Computed values

1. Ni3Cd3AlAs (Pmm2): SevenNet-0 (machine-learned potential) frequency of the lowest Γ-point optical mode (negative values denote imaginary frequencies) 38.92 1/cm
2. Hf3Ge3N8 (R3): PET-MAD-S 1.6 (machine-learned potential) frequency of the lowest Γ-point optical mode (negative values denote imaginary frequencies) 65.09 1/cm